## tetragonal bismuth oxybromide (P4/nmm, tetragonal), freestanding sheet, 3 layers
r2SCAN+D3(BJ) results
electron affinity: 4.80 eV